According to DFT-LDA, a sheet of InSbSeTe2 [R3m] (1 layer) has an ionization potential (IP) of 5.5 eV.